Computed values

Task: estimate the DFT-PBEsol result for ordered Sn0.2Ge0.7Si0.1 (P1).
Answer: bulk modulus 62 GPa

Task: estimate the DFT-HSE06 result for InLuYZn (I4/mmm).
Answer: density of states within about 0.4 eV of the Fermi level 0.476 states/eV per atom, shear modulus (Hill average) 38.93 GPa, Young's modulus (Hill average) 96.99 GPa, highest zone-centre vibration of the computed cell 173.6 cm⁻¹, energy of mixing from Y2ZnIn and Lu2ZnIn in the P4/mmm structure -1.437 meV/atom and Poisson's ratio (Hill average) 0.246

Q: What does DFT (LDA) give for ordered Mg0.75Zn0.25O (P-43m)?
A: The computed band gap is 2.74 eV.

Task: estimate the DFT-r2SCAN result for K2O6TeZr (Fm-3m).
Answer: density 5.021 g/cm³, mean distance to the nearest neighbour 2.127 Å, lattice constant a 8.041 Å and mean distance from the Zr site to its 6 nearest neighbours 2.093 Å

Q: What does DFT-PBEsol give for BaF6Te (C2/m) (same cell size and shape as SrTeF6)?
A: The lowest optical phonon at the zone centre (negative if imaginary) is -50.57 cm⁻¹ and the long-wavelength refractive index (mean over directions) is 1.503.

Task: estimate the DFT-PBEsol result for AlNb (Cmcm).
Answer: density of states within about 0.2 eV of the Fermi level 0.353 states/eV per atom, mean Fermi velocity 4.588 10⁵ m/s, Drude plasma energy (mean over directions) 3.723 eV and resistivity times mean free path, ρλ (mean over directions) 19.12 10⁻¹⁶ Ω m²

Task: estimate the DFT-r2SCAN result for tellurium trioxide (R-3c) (at p = 2 GPa).
Answer: shear modulus (Hill average) 120.0 GPa, Young's modulus (Hill average) 272.0 GPa, elastic constant C11 245.2 GPa, elastic constant C12 -13.44 GPa, elastic constant C13 102.5 GPa and elastic constant C33 317.2 GPa

Q: What does CHGNet 0.3.0+D3(BJ) (machine-learned potential) give for selenium hexafluoride (Im-3m) (at p = 8 GPa) (remark: without LO-TO splitting)?
A: The highest zone-center phonon is 757 cm⁻¹.